We ran r2SCAN meta-GGA on Ta8Au (space group I4/mmm) and found that its G is 76.7 GPa, its Young's modulus of elasticity is 205 GPa, its negative ratio of transverse to axial strain is 0.34, its mass density is 17 g/cc, its K is 208 GPa and its A^U is 0.16.

When Ag3SbSe6Y2 (space group No. 12) is calculated with r2SCAN meta-GGA, the C44 is 21.6 GPa, the C55 is 22.9 GPa, the C66 is 19.3 GPa, the C15 is 8.3 GPa, the C25 is 1.6 GPa and the C35 is 10.0 GPa.

When Bi6O12Sn (space group No. 148) is calculated with HSE06 hybrid DFT, the calculated energy gap for one spin direction is 3.82 eV.

We ran r2SCAN + spin-orbit coupling on Bi4MgTe7 (space group No. 164) and found that its spin splitting ΔE_VB is 0.00 meV, its valence-band spin-splitting strength α_v is 0.00 eV Å, its spin-splitting energy ΔE (CB) is 0.00 meV and its spin-splitting parameter α of the conduction band is 0.00 eV Å.

We ran r2SCAN+U on Sr2CrO3Cl (space group P4/nmm) and found that its calculated E_g (direct) is 2.59 eV.

When CuMnS4Zr (space group No. 74) is calculated with r2SCAN meta-GGA, the magnetic moment per atom is 0.6 μ_B/atom.

We ran r2SCAN meta-GGA on Pd3SbSn2 (space group No. 63) and found that its spectral extent of optical hyperbolicity is 0.00 eV and its average interband dielectric loss factor ε″ over the 800–2500 nm band is 38.

We ran r2SCAN+rVV10 on CsS4SiTm (space group No. 19) (remark: 4f levels left out) and found that its calculated band gap is 3.3 eV.

When Fe5Si (space group P4/mmm) is calculated with r2SCAN meta-GGA, the interband contribution to ε_2 at 0.5 eV is 67, the interband contribution to ε_2 at 0.75 eV is 58, the interband contribution to ε_2 at 1 eV is 36, the interband contribution to ε_2 at 1.25 eV is 30, the interband contribution to ε_2 at 1.5 eV is 27 and the interband contribution to ε_2 at 2 eV is 19.

We ran r2SCAN meta-GGA on KO8SbV2 (space group No. 12) and found that its splitting of the top two valence bands is 0.27 eV.

When HgI4SnTl2 (space group No. 12) is calculated with r2SCAN+rVV10, the atomic volume is 38 Å³ per atom.

We ran r2SCAN meta-GGA on AuFePt6 (space group No. 123) and found that its worst-axis resistivity scaling figure of merit ρ_0 × λ is 9.64 ×10⁻¹⁶ Ω m² and its spin polarisation of the current is 22 %.